{"formula": "PtNi5Sn2", "sg": "I4/mmm", "xc": "PBEsol", "remark": "doubtful: the average over energy may be far from the value at the Fermi level itself, and can even change the other way", "DOS near E_F (about ±0.2 eV) [states/eV per atom]": 0.558}
{"formula": "MgSc4Zr", "sg": "P4/mmm", "xc": "MACE-MPA-0 (machine-learned potential)", "lowest q = 0 optical phonon frequency ν_opt (minus sign if imaginary) [cm^-1]": 83.30}
{"formula": "Ba2PbSnSe3S", "sg": "Pm", "case": "+1% uniaxial strain along [001]", "xc": "DD-r2SCANH", "calculated band gap E_g [eV]": 2.13}
{"formula": "YZn3Co2", "sg": "Cmmm", "xc": "r2SCAN", "DOS near E_F (about ±0.2 eV) [states/eV per atom]": 0.481, "spin polarization near the Fermi level [%]": -2.67, "largest local spin magnetic moment μ_spin [μ_B]": 1.555}